Calculated properties

- thermal ALD of Mo on Mo(110) from MoF6, then N2H4, doses: 10 Pa for 2 s then 100 Pa for 10 s, with 5 s purges: a mean-field microkinetic model on r²SCAN+rVV10//rev-vdW-DF2 (worse than guessing on published processes) (remark: this model missed its lab check; saturation is unsure, as dense layers rebuild the surface; no growth of Mo, with solid MoN favoured; that may be false, as this functional puts deposition too far uphill; not yet steady) net per-cycle Mo growth at 100 °C 0.00 atoms/nm²